Calculated properties

[DD-RSH-CAM] AlSb, tin-on-antimony substitution: closest tin–aluminum distance, charge state 0 = 2.63 Å, off-centre displacement of the Sn atom at charge 0 = 0.06 Å
[DD-RSH-CAM] CuAu-ordered GaAlAs2 (P-4m2), Sn on As's site, an ordered alloy (remark: this charge state isn't settled): closest tin–aluminum distance, charge state +1 = 2.58 Å, off-centre displacement of the Sn atom at charge +1 = 0.15 Å